| crystal | symmetry | system | theory | calculated energy gap [eV] |
|---|---|---|---|---|
| rhombohedral NaLuPo2 | R-3m, #166 | +2.4% uniaxial strain along [11-20] | DD-PBE0 | 1.67 |
| orthorhombic GaAl2NP2 | Imm2, #44 | at 6 GPa | r2SCAN0 | 2.19 |
| cubic chromium(IV) oxide (CrO2) | Pa-3, #205 | - | r2SCAN+SOC | 0.00 |
| Zn5CdS2Se4 | P1 | - | HSE06 | 2.46 |